## an O vacancy with added H near the interface of orthorhombic Hf0.5Zr0.5O2(100) on amorphous SiO2, 1.8 Å into the orthorhombic Hf0.5Zr0.5O2 from interface 2
TASK results
remark: one site in one model; the passivant doesn't stay bonded at the defect; its depth differs with its charge; the same calculation in HSE06 missed its lab check
transition level above valence band of orthorhombic Hf0.5Zr0.5O2 (+3/+1): 2.50 eV